Calculated properties

amorphous InGaZnO4, Zn atom (bonded to 4 O at 1.92 to 2.15 Å), defect-free, quenched sample 1 by LAK on r2SCAN geometries (remark: such values missed their lab check; a learned potential made the glass; the sign means little, as η is near 1) → ⁶⁷Zn NMR quadrupolar coupling parameter C_Q 27.1 MHz